Calculated properties

According to HSE06 hybrid DFT, orthorhombic CaLu2O4 (Cmcm) has a net magnetic moment μ of 0.0 μB/atom.

At the r2SCAN meta-GGA level, trigonal NiPdAl3 (P3m1) shows a net magnetic moment μ of 0.0 μB/atom.

At the r²SCAN+rVV10 level, tetragonal Ta3NbSe2 (P4mm) shows a net magnetic moment μ of 0.0 μB/atom.

At the GGA-PBE level, monoclinic CoRh9 (C2/m) shows a net magnetic moment μ of 0.0 μB/atom.

According to r2SCAN meta-GGA, monoclinic KLi3Zr2Br12 (C2) has a net magnetic moment μ of 0.0 μB/atom.

At the r²SCAN+U level, triclinic Ni6Sb2O11 (P-1) shows a net magnetic moment μ of 0.0 μB/atom.

According to r²SCAN+rVV10, double perovskite Ca2CoTeO6 has a net magnetic moment μ of 0.0 μB/atom.

According to r²SCAN+U+rVV10, triclinic NaFe2O4 (P-1) has a net magnetic moment μ of 0.0 μB/atom.

According to r2SCAN meta-GGA, trigonal trilithium bismuthide (Li3Bi) (P3m1) has a net magnetic moment μ of 0.0 μB/atom.

At the r²SCAN+U level, tetragonal Ni4Mn5F18 (P42/mnm) shows a net magnetic moment μ of 0.0 μB/atom.

At the r²SCAN+D3 level, tetragonal Ti2ZnH2 (I4/mmm) shows a net magnetic moment μ of 0.1 μB/atom.

At the r2SCAN meta-GGA level, orthorhombic FeNi4P (Pmn21) (remark: the magnetic order is undecided) shows a net magnetic moment μ of 0.0 μB/atom.

According to r2SCAN meta-GGA, hexagonal SrRh2Cu3 (P6/mmm) has a net magnetic moment μ of 0.2 μB/atom.

At the r2SCAN meta-GGA level, orthorhombic CsFe2Sb2 (Cmcm) shows a net magnetic moment μ of 0.0 μB/atom.

At the r2SCAN meta-GGA level, Ba2CaUO6 (P21/c) shows a net magnetic moment μ of 0.0 μB/atom.

According to r2SCAN meta-GGA, monoclinic V2NF (P21/c) has a net magnetic moment μ of 0.0 μB/atom.

At the r²SCAN+U level, tetragonal Ba2AgMoO6 (P4/mnc) (remark: the magnetic order is undecided) shows a net magnetic moment μ of 0.0 μB/atom.

At the r2SCAN meta-GGA level, tetragonal Y4GaSb (I4mm) shows a net magnetic moment μ of 0.2 μB/atom.

According to r²SCAN+rVV10, trigonal Tl4Ba3O5 (P-3m1) has a net magnetic moment μ of 0.0 μB/atom.

At the r²SCAN+D4 level, triclinic Pt2Xe3F14 (P1) shows a net magnetic moment μ of 0.0 μB/atom.

At the GGA-PBE level, hexagonal SmNi3Ge2 (P6/mmm) (remark: 4f moments left out) shows a net magnetic moment μ of 0.0 μB/atom.

At the r2SCAN meta-GGA level, tetragonal NaMn2SbPo (I41md) shows a net magnetic moment μ of 0.0 μB/atom.

At the r2SCAN meta-GGA level, orthorhombic PdRuO4 (Cmmm) shows a net magnetic moment μ of 0.0 μB/atom.

According to r2SCAN meta-GGA, LiBi2FeS5 (C2/m) has a net magnetic moment μ of 0.0 μB/atom.

At the r²SCAN+U level, InVF6 (Imma) shows a net magnetic moment μ of 0.0 μB/atom.

According to r²SCAN+rVV10, triclinic NaMn4AsSe3 (P1) has a net magnetic moment μ of 0.0 μB/atom.

At the GGA-PBE level, NiAs-type MgTe (P63/mmc) shows a net magnetic moment μ of 0.0 μB/atom.

According to r2SCAN meta-GGA, orthorhombic CsAgO (Cmcm) has a net magnetic moment μ of 0.0 μB/atom.

At the r2SCAN meta-GGA level, orthorhombic Rh3Pt2Ge3 (Pbam) shows a net magnetic moment μ of 0.0 μB/atom.

According to GGA-PBE, half-Heusler ZrNiSn (F-43m) has a net magnetic moment μ of 0.0 μB/atom.

At the r2SCAN meta-GGA level, cubic RbWO3 (Pm-3m) shows a net magnetic moment μ of 0.0 μB/atom.

At the r2SCAN meta-GGA level, hexagonal Ti2SnB2 (P-6m2) shows a net magnetic moment μ of 0.0 μB/atom.